A nanosheet of FeOCl was studied in DFT-PBE (remark: not the ground state), where its calculated band gap equals 0.00 eV.